tantalum tin selenide TaSnSe₄ (space group P2/m, no. 10), freestanding sheet, layer count 2 by optB88-vdW => DOS within ~0.2 eV of E_F 0.413 states/eV per atom
tantalum silicide TaSi₂ (space group I4/mmm, no. 139), (001)-oriented surface, d_slab = 12.2 Å by r2SCAN => DOS within ~0.2 eV of E_F 0.311 states/eV per atom
hexagonal close-packed Ti, (0001)-oriented surface, d_slab = 16.2 Å by PBE => DOS within ~0.2 eV of E_F 1.437 states/eV per atom
Zr₆CN₅ (space group C2/m, no. 12), (100)-oriented surface, d_slab = 4.9 Å by PBE (remark: doubtful: the k-mesh, or the interpolation on it, may be too coarse) => DOS within ~0.2 eV of E_F 0.496 states/eV per atom
fluorite-type CuAl₂ (space group Fm3̄m, no. 225), (110)-oriented surface, d_slab = 8.1 Å by LDA => DOS within ~0.2 eV of E_F 0.475 states/eV per atom
Au3CuIn2, (110) film, about 8 Å thick, with Al for the outermost In by LDA (remark: doubtful) => DOS within ~0.2 eV of E_F 0.333 states/eV per atom
SnTiSSe₃ (space group Pm, no. 6), freestanding sheet, 1L by r2SCAN+rVV10 => DOS within ~0.2 eV of E_F 0.174 states/eV per atom
Co₂FeAl intermetallic (space group P4/mmm, no. 123), (110)-oriented surface, d_slab = 6.1 Å by PBEsol => DOS within ~0.2 eV of E_F 0.796 states/eV per atom, spin polarisation in the vicinity of the Fermi level -46.76 %, maximum site-projected spin moment 2.918 μ_B
Ti₂CSi (space group Imm2, no. 44), (100)-oriented surface, d_slab = 7.3 Å by LDA => DOS within ~0.2 eV of E_F 0.971 states/eV per atom
Hf₂CN (space group P4/mmm, no. 123), (110)-oriented surface, d_slab = 4.5 Å by PBEsol => DOS within ~0.2 eV of E_F 0.272 states/eV per atom
LaNi2B2C (space group I4/mmm), (100) surface, 7.5 Å film by PBEsol => DOS within ~0.2 eV of E_F 0.361 states/eV per atom
PdAu (space group R-3m) by PBE (remark: doubtful) => DOS within ~0.2 eV of E_F 0.631 states/eV per atom
Ga₂AsBi (space group R3m, no. 160), (112̄0)-oriented surface, d_slab = 6.3 Å by LDA => DOS within ~0.2 eV of E_F 0.155 states/eV per atom
tistarite (Ti₂O₃) by AM05 (remark: doubtful) => DOS within ~0.2 eV of E_F 0.418 states/eV per atom
LiBi intermetallic (space group P4/mmm, no. 123), (110)-oriented surface, d_slab = 14.2 Å by PBEsol => DOS within ~0.2 eV of E_F 0.433 states/eV per atom
Au, film with its surfaces parallel to the (111) planes, thickness ~7 Å, Fe replacing the outermost Au atoms by PBEsol => DOS within ~0.2 eV of E_F 1.518 states/eV per atom, spin polarisation in the vicinity of the Fermi level -78.05 %, maximum site-projected spin moment 3.034 μ_B